Simulation summary

5-layer stack of BN in Ab Ca Ab Bc Cb stacking, sites lettered from the bottom, anions in capitals / DFT-LDA (remark: not checked against measurements) / mean on-site electrostatic potential of layer 2 with respect to that of layer 1 (layers labeled from the bottom) -126.9 mV / mean on-site electrostatic potential of layer 3 with respect to that of layer 2 (layers labeled from the bottom) 142.4 mV / mean on-site electrostatic potential of layer 4 with respect to that of layer 3 (layers labeled from the bottom) 145.5 mV / mean on-site electrostatic potential of layer 5 with respect to that of layer 4 (layers labeled from the bottom) -12.7 mV
bare (0001)-oriented ruthenium surface, C atom (bonded to 3 H and N; one of 2 alike) of intact adsorbed 1,3-dimethylimidazol-2-ylidene, coverage 0.99 per nm² / RPBE ΔSCF on r2SCAN+rVV10 geometries (remark: not checked against measurements) / core-level C 1s binding-energy shift (relative to C bonded to 3 H and N in gaseous IMe, after adding the adsorbate-free surface's work function) -0.88 eV
Sr-doped polar orthorhombic ZrO2 (Pca2₁) with Sr on 3.12% of cation sites and charge-compensating vacancies on 1.56% of O sites, (001) film at -2% biaxial strain, one quasi-random Zr31SrO63 cell, uniform polarization reversal through the tetragonal structure / HSE06 on r2SCAN+rVV10 geometries (remark: not checked against measurements) / ferroelectric switching barrier 36.0 meV per formula unit
free-standing (001) slab of polar orthorhombic (Pca21) Hf0.5Zr0.5O2 with 4 cation layers, polar axis c, Hf and Zr in alternate planes, with 1 × (F⁻ added on the positive face and O replaced by F on the negative face) per 26 Å² cell / HSE06 on r2SCAN+rVV10 geometries (remark: this method missed its lab check; the k-mesh can miss a band edge) / ionization energy from the bulk VBM at the positive polar surface 7.66 eV / IE from the bulk valence band edge (P⁻ face) 8.68 eV
single substitutional B impurity in the surface plane of Nb(110), B relaxes off the site / rev-vdW-DF2 (remark: this method missed its lab check on pure metals) / reaction energy of B-for-Nb substitution by BH3 gas, with 3/2 H2(g) and solid Nb as by-products -0.52 eV / energy change on moving the impurity to this site from an equivalent site 4.6 Å below the surface -0.66 eV
melt-quenched amorphous InGaZnO4 (quench rate 3 K/ps), Ga atom (bonded to 5 O; 2.53 Å from the defect) at interstitial H (charge +1; as a hydroxyl; nearest metals Ga at 2.5 Å, Ga at 2.5 Å, In at 2.7 Å, In at 2.7 Å and In at 3.0 Å) / LAK on r2SCAN geometries (remark: such values missed their lab check; a learned potential made the glass) / ⁷¹Ga quadrupolar coupling constant C_Q -10.9 MHz
4H-SiC(0001), with one OH on each top Si atom, reaction O-H* + HfCl4 → O-HfCl3* + HCl (first ligand exchange), 0.98 nm² cell / HSE06-D3(BJ)//r2SCAN+rVV10 (remark: r2SCAN+rVV10 missed its lab check on barriers; on the hexagonally stacked one of this polytype's two terraces) / Ea (relative to the adsorbed state) 0.33 eV / ΔE‡ measured from the infinitely separated reactants -0.94 eV / energy barrier of the reverse surface reaction, from adsorbed products 0.64 eV / overall activation energy, largest rise from any state to a later one, with desorption included 0.39 eV
WO2F2* → WO2F* + F* on W(110) / harmonic transition-state theory on RPBE//rev-vdW-DF2 / log10 of the forward rate constant in s⁻¹ at 200 °C 5.3 / log10 of the forward rate constant in s⁻¹ at 300 °C 6.7 / log10 of the forward rate constant in s⁻¹ at 400 °C 7.6 / log10(k_rev/s⁻¹) at 300 °C, per site at unit coverages 4.9 / log10 of the reactive uptake coefficient per gas-surface collision at T = 300 °C 0.0
transition state of hydrogen in-diffusion at the (111) surface of copper, the most weakly bound atom of an adsorbed layer of 9.9 H atoms/nm² (5 per cell), with the others left on the surface, between its most stable site on the surface and that up to 2.15 Å deep / rev-vdW-DF2 (remark: the saddle leads to a state with another adatom moved) / frequency ν of the softer of the two H vibrations perpendicular to the diffusion path, host held fixed 1215 cm-1 / frequency ν of the stiffer of the two H vibrations perpendicular to the diffusion path, host held fixed 1776 cm-1
dried amorphous SiO2, with strained, exposed Si and 1.4 free OH per nm², reaction HfCl4 → HfCl3* + Cl* at a full inhibitor layer of aniline (bound by aniline → C6H6N* + H*; 1.4 per nm²), 1.45 nm² cell, gas at 10 Pa / transition-state theory on ωB97M-V//r2SCAN+rVV10 (remark: not checked against measurements; an unconfirmed saddle; one patch of a glass that a learned potential made; the product can fall back, so it assumes a further step that takes 1 s; the slab has a lower form; with estimated vibrations) / log10 of the net rate per site in s⁻¹ at 150 °C, ignoring competing reactions -8.6 / log10 of the net rate per site in s⁻¹ at 250 °C, ignoring competing reactions -7.5 / log10 of the net rate per site in s⁻¹ at 350 °C, ignoring competing reactions -8.3
the gas-phase reaction WCl5 + NH3 → WCl4(NH2) + HCl / transition-state theory on ωB97M-V//PBE0-D3(BJ) (remark: not checked against measurements; spin-orbit coupling is treated only roughly; the barrier from the reactants' complex may be much higher) / log10 of the pseudo-first-order rate constant in s⁻¹ at 100 Pa of co-reactant and 200 °C 0.5 / log10 of the pseudo-first-order rate constant in s⁻¹ at 100 Pa of co-reactant and 300 °C 0.9 / log10 of the pseudo-first-order rate constant in s⁻¹ at 100 Pa of co-reactant and 400 °C 1.2
monoclinic (P21/c) ZrO2 with La on 3.12% of the cation sites, Gd on 3.12% of the cation sites and compensating vacancies on 1.56% of the O sites, stress-free, one quasi-random Zr30LaGdO63 cell / r2SCAN+rVV10 (remark: not checked against measurements) / Hill bulk modulus, BH 155 GPa / arithmetic mean of the Voigt and Reuss shear moduli 87 GPa